DFT results

Crystal & Case & Method & Remark & Result \\
\hline
cluster of 2 Ru atoms on α-cristobalite SiO$_{2}$(101) with 4.9 surface F per nm² & adsorption only, no surface reaction & rev-vdW-DF2 & the same calculation in r2SCAN+rVV10 missed its lab check; rests on an intact structure that is metastable against reacting with the surface & energy of the heaped or upright form less the flat-lying form 0.02 eV \\
first transition state in the aqueous cleavage of the Sn-O bond of Sn(OH)3-OIn(OH)2(H2O) (a cluster model of an oxide of In, Ga, Zn or Sn, such as IGZO or ITO) by F⁻ & 3 further explicit waters, etchant at 1 mol/L, a path on which the metal first binds the new group; at this point: Sn-F forms & ωB97M-V/SMD//B3LYP-D4 & - & WBI(Sn–O_leaving) 0.40; IAO atomic charge at the Sn centre 1.95 e; IAO partial charge of the leaving oxygen atom -0.89 e; Sn-F Wiberg bond order (forming bond) 0.09 \\